DFT results

According to harmonic transition-state theory on RPBE//rev-vdW-DF2, SiH3(ads) → SiH2(ads) + H(ads) on hexagonal MoSi2(10-11) (Si termination) has a log10(kf/s⁻¹) at 200 °C of 12.7, a log10(kf/s⁻¹) at 300 °C of 12.7, a log10(kf/s⁻¹) at 400 °C of 12.7 and a common logarithm of the rate constant of the back reaction in s⁻¹ per site, at 300 °C and unit coverages of 9.1.

At the r2SCAN-D4//ωB97X-D3(BJ) level, the gas-phase dissociative ionization e⁻ + Pd(allyl)F → Pd(allyl)⁺ + F + 2 e⁻ (remark: not checked against measurements) shows a thermodynamic energy threshold E_thr at 0 K of 11.04 eV.

According to r2SCAN+rVV10+SOC, Zr-substitutional Ta in freestanding ML 1T-ZrSe2 (remark: such values missed their lab check) has a (+1/0) defect level above the top of the valence band of 0.42 eV, a (+1/0) defect level below the bottom of the conduction band of 0.27 eV, a CTL (+1/0) w.r.t. vacuum of -5.41 eV, a (0/-1) defect level above the top of the valence band of 0.75 eV, a (0/-1) defect level below the bottom of the conduction band of -0.06 eV and a CTL (0/-1) w.r.t. vacuum of -5.08 eV.

At the HSE06 level, an O vacancy occupied by a single H atom in a-InGaZnO4 (remark: a learned potential made the glass; not checked against measurements; leaves out levels buried in the valence band; some of its traps are shallow in r2SCAN, and may ionise in a larger cell) shows a SD over sites of the filled KS defect level, q = -1 of 0.42 eV.

According to PBEsol on r2SCAN geometries, substitutional Hf on the Ti site in amorphous Ti42C17N41 (unweighted average over sites) (remark: not checked against measurements; a learned potential made the glass; some hops differ from the host atom's; sites were chosen for an easy hop of the host's atom) has an attractive interaction energy with a neighbouring Ti vacancy (negative if repulsive) of 0.22 eV and an Ea(vacancy hop) − Ea(Ti self-hop), from barrier difference minus vacancy binding of -0.12 eV.

At the HSE06 on r2SCAN geometries level, an O atom (bonded to 2 In and 1 Ga; 2.35 Å from the defect) at interstitial H (charge -1; as a hydroxyl; nearest metals In at 2.6 Å, In at 2.6 Å, Ga at 2.7 Å, Zn at 2.8 Å and In at 3.1 Å) in amorphous mixed oxide of indium, gallium and zinc in the atomic proportions 3:1:2 (remark: such values missed their lab check; a learned potential made the glass; it may ionize in a larger cell; metals trap two of the electrons, and in HSE06 such forms are almost never as stable as charge +1) shows a ¹⁷O quadrupolar coupling constant C_Q of 5.07 MHz.

At the r2SCAN+rVV10//rev-vdW-DF2 level, Rh(EtCp)(cod) adsorbed on Rh(111) precovered with 1.3 (EtCp) per nm² (1.57 nm² cell, cod: 1,5-cyclooctadiene) (remark: the same calculation in rev-vdW-DF2 missed its lab check on clean surfaces; the slab's lower magnetic state isn't used) shows an adsorption energy, with more negative values meaning stronger binding of -1.59 eV and a coverage-induced change in adsorption energy from the clean surface (positive if weaker) of 0.37 eV.

According to HSE06 on r2SCAN+rVV10 geometries, a free-standing (011) film of 8 cation layers cut from monoclinic (P21/c) Hf0.5Zr0.5O2 (Hf and Zr in alternate planes, at +3% biaxial strain, bare) (remark: this method missed its lab check; the k-mesh can miss a band edge) has an ionisation energy from the bulk band edge (face with the higher vacuum level) of 6.90 eV and a bulk-based ionization potential (IP) of the surface with lower E_vac of 6.84 eV.

At the rev-vdW-DF2//r2SCAN+rVV10 level, RuO4 adsorbed on Si(100)-(2×1), with one OH and one H on each dimer, and every OH on the same side of the row (coverage 0.85 per nm², reacted: split into RuO2 (on Si) and 2 × O (on Si), 2 Ru-O bonds opened) (remark: not checked against measurements; other products may be lower) shows a reactive chemisorption energy, gas-phase reference (negative = exothermic) of -6.75 eV.

According to r2SCAN, lanthanum-doped wurtzite Al0.75Sc0.25N (16.7% of cation sites) (biaxially strained (-2%) (0001) film, single Al28Sc12La8N48 SQS, coherent polarization reversal through the layered hexagonal phase) (remark: not checked against measurements) has a switching barrier Eb of 377.8 meV per formula unit, an E_reversed − E_initial (dopants fixed in place) of -7.7 meV per formula unit and a spontaneous polarization Ps (half the switched charge along c) of 114.4 μC cm⁻².

At the a collision-limit estimate on CCSD(T)//PBE0-D3(BJ) level, the gas-phase reaction In(triaz) → In + triaz (triaz: 1,3-diisopropyltriazenido) (remark: not checked against measurements; spin-orbit coupling is treated only roughly; the program warned about an electronic state) shows a log10 of the upper-bound first-order rate constant (s⁻¹) in the high-pressure limit at 200 °C of -20.1, a log10 of the upper-bound first-order rate constant (s⁻¹) in the high-pressure limit at 300 °C of -13.6 and a log10 of the upper-bound first-order rate constant (s⁻¹) in the high-pressure limit at 400 °C of -9.1.

According to PBE0-D3(BJ)/SMD//B3LYP-D4, the transformation of S(O)2(OH)(OOH) plus GeH2(GeH3)2 into H2SO4 plus GeH2(GeH3)(OGeH3) under aqueous conditions (undissociated species, c = 1 mol/L, pure H2O as implicit solvent only) (remark: checked against only a few measurements) has a Gibbs free energy of reaction at 25 °C of -347.2 kJ/mol.

At the r2SCAN+rVV10 level, single Zr adatom on a free-standing pristine 1T-ZrS2 monolayer (at the site where it adsorbs) shows a Bader charge of Zr of 1.56 e, a Hirshfeld magnetic moment of Zr of 0.72 μB, a total spin moment of the cell of 2 μB, a minimum Zr–S separation of 2.41 Å and a nearest-neighbour Zr-Zr distance of 3.20 Å.

According to HSE06, oxygen vacancy (V_O) close to the interface between amorphous SiO2 and amorphous InGaZnO4 (1.3 Å from interface 1 in a-InGaZnO4, coordinated by 1 Ga and 2 In) (remark: one site in one model; one charge is only metastable; the glass itself may hold the carrier; not converged with the cell's size; a lower structure may be missing; this method missed its lab check; includes rebonding) has a ΔQ (+2/0) of 25.7 amu^½ Å.

At the rev-vdW-DF2 level, Ru(0001) with adsorbed RuH(PF3)3 (remark: this method missed its lab check; some starts fell apart, so it may be short-lived) shows an energy of formation from Ru(s), HF(g), PH3(g) and H2(g) of -7.98 eV.

At the r2SCAN+rVV10 level, P21/c HfO2 (coherent with the (011) plane of the polar phase at -3% biaxial strain, in its own most stable orientation) (remark: not checked against measurements) shows a calculated bandgap energy of 4.78 eV.